DFT results

Q: What does PET-MAD-S 1.6 (machine-learned potential) give for Sr2Ag4AlPbGe2 (space group C2)?
A: The bulk modulus is 57 GPa.

Q: What does RS-DDH give for TiSi3C4 (space group R3m) (under 8 GPa)?
A: The calculated smallest direct gap is 2.283 eV.

Q: What does PBEsol give for Lu6TeO12 (space group R-3) (on the lattice of Y6TeO12)?
A: The mean distance to the nearest neighbour is 2.097 Å and the mean distance from the Lu site to its 7 nearest neighbours is 2.335 Å.

Q: What does SCAN give for WRhCu4 (space group F-43m)?
A: The density of states within about 0.2 eV of the Fermi level is 0.582 states/eV per atom.

Q: What does PET-MAD-S 1.6 (machine-learned potential) give for HfTa2W3C6 (space group P4/mmm)?
A: The lowest optical phonon at the zone centre (negative if imaginary) is -63.21 cm⁻¹.

Q: What does r²SCAN+D3(BJ) give for SeO2 (space group P42/mbc) (-3% biaxial strain in the (001) plane)?
A: The lattice constant a is 8.079 Å, the lattice constant c is 5.089 Å, the density is 4.438 g/cm³, the mean distance to the nearest neighbour is 1.688 Å, the shortest distance from Se to its first shell of neighbours is 1.631 Å and the longest distance from Se to its first shell of neighbours is 1.804 Å.
In experiments on unstrained SeO2 (downeyite, P42/mbc), the density is 4.161 g/cm³ (X-ray). In experiments on unstrained SeO2 (tetragonal, P42/mbc), a = 8.35, c = 5.05 Å.

Q: What does DSH give for BeCdZn2S4 (space group R3m) ((0001) in-plane biaxial strain of +3%, no out-of-plane cell relaxation)?
A: The calculated smallest direct gap is 3.398 eV.

Q: What does HSE06 give for TaW3CN3 (space group Pmm2)?
A: The calculated band gap is 0.00 eV.

Task: estimate the evGW0@r²SCAN result for ordered BeSn0.5Si0.5As2 (space group I-4) ((110) plane strained biaxially by +0.8%).
Answer: calculated smallest direct gap 1.630 eV

Q: What does PET-OMAD-S (machine-learned potential) give for ordered InAs0.2Sb0.8 (space group I-4m2) (remark: without LO-TO splitting)?
A: The highest zone-center phonon is 195 cm⁻¹.

Task: estimate the PBEsol result for Ti3NbN4 (space group Pmm2).
Answer: longitudinal speed of sound in a polycrystal 9.198 km/s, transverse speed of sound in a polycrystal 5.369 km/s and elastic Debye temperature 827.8 K

Task: estimate the PBEsol result for CaHOF (space group R3m) (-0.8% biaxial strain in the (0001) plane).
Answer: lowest optical phonon at the zone centre (negative if imaginary) 235.9 cm⁻¹, mean electronic relative permittivity 2.328 and long-wavelength refractive index (mean over directions) 1.526

Q: What does PET-OMat-S (machine-learned potential) give for Sr2Ag2NiO2Se2 (space group I4/mmm)?
A: The lowest optical phonon at the zone centre (negative if imaginary) is 40.60 cm⁻¹.

Task: estimate the r²SCAN result for SrZn2Ga (space group R-3m).
Answer: bulk modulus 47 GPa

Q: What does HISS give for Ga7As4Sb3 (space group R3m) (under 2 GPa)?
A: The volume is 24.2 Å³ per atom.

Q: What does LDA give for Mn3PtAs (space group P-4m2)?
A: The volume is 16.2 Å³ per atom.